First-principles data

At the HSE06 level, Ca₃Mg₇Sn₄ (C2/m, monoclinic) shows a calculated bandgap energy of 0.00 eV.
According to GW (G₀W₀@r2SCAN), Zn3Mo2O9 (P21/m) (start: r²SCAN) has a calculated bandgap energy of 5.83 eV.
According to r2SCAN+rVV10, Sr₄GeAs₄ (P4̄3n, cubic) has a calculated bandgap energy of 1.05 eV.
At the r2SCAN level, Ag₁₆Be₇PdGe₈S₃₂ (C2, monoclinic) shows a calculated bandgap energy of 0.41 eV.
At the HSE06 level, Ce₂FeO₅ (Pnma, orthorhombic) shows a calculated bandgap energy of 0.34 eV.
At the DD-RSH-CAM with spin-orbit coupling level, Rb₂In₂B₂P₄O₁₆(OH)₂ (P1̄, triclinic) shows a calculated bandgap energy of 9.08 eV.
At the r2SCAN level, Y₄Rh₇As₆ (Im3̄m, cubic) shows a calculated bandgap energy of 0.00 eV.
At the r2SCAN level, DyBeGe (P6̄m2, hexagonal) (remark: 4f levels left out) shows a calculated bandgap energy of 0.00 eV.
At the r2SCAN0 level, Hf₇Sn₈TcF₄₈ (Fm3̄m, cubic) shows a calculated bandgap energy of 5.37 eV.
According to DD-r2SCANH with spin-orbit coupling, rutile tin dioxide has a calculated bandgap energy of 3.97 eV. In the lab, it shows a band gap of 3.7 eV (rutile).
According to G0W0 with spin-orbit coupling, cubic strontium titanate (Pm3̄m, cubic) has a calculated bandgap energy of 3.61 eV. Measurements on it find a band gap of 3.2 eV (bulk).
At the r2SCANh level, La₃BiO₆ (R3̄, rhombohedral) (ISPIN = 1) shows a calculated bandgap energy of 3.76 eV.